[DFT (r2SCAN)] Si2GeSn (Fmm2): formation enthalpy = 0.19 eV per atom
[SCAN] SrPb3Te4 (Pm-3m) (remark: doubtful: it includes the strain energy of another functional's geometry): formation enthalpy = -0.76 eV per atom